Simulation summary

Compound; Case; Method; Remark; ¹⁷O NMR quadrupolar coupling parameter C_Q [MHz]
amorphous-phase InGaZnO4; "O atom (bonded to 1 Ga and 3 Zn; 3.65 Å from the defect) at interstitial H (charge -1; as a hydroxyl; nearest metals Ga at 2.6 Å, Zn at 2.6 Å, Zn at 2.7 Å, In at 3.0 Å and Ga at 3.2 Å)"; HSE06 on r2SCAN geometries; "such values missed their lab check; a learned potential made the glass; it may ionize in a larger cell; metals trap two of the electrons, and in HSE06 such forms are almost never as stable as charge +1; includes a lasting rearrangement of the glass"; 2.94